Calculated properties

According to PBE+D3(BJ), MoVS4 in P-6m2 (+2% uniaxial strain along [1-100], other dimensions held) has a mean nearest-neighbour distance of 2.373 Å, a shortest V–neighbor distance in the first coordination shell of 2.347 Å and a maximum first-shell bond length around vanadium of 2.360 Å.